DFT results

We ran HSE06 on r²SCAN geometries on an O atom (bonded to 2 In and 1 Zn; 3.45 Å from the defect) at an O vacancy holding one H (charge -1; as H on metal; the missing O was bonded to 1 In, 1 Ga and 1 Zn; nearest metals In at 1.5 Å, Ga at 1.7 Å, Zn at 1.9 Å, Zn at 3.4 Å and Zn at 3.4 Å) in amorphous InGaZnO₄ with a low mass density of 5.24 g cm⁻³ (remark: such values missed their lab check; a learned potential made the glass; metals trap two of the electrons, and in HSE06 such forms are almost never as stable as charge +1; the sign means little, as η is near 1) and found that its ¹⁷O C_Q is 5.52 MHz.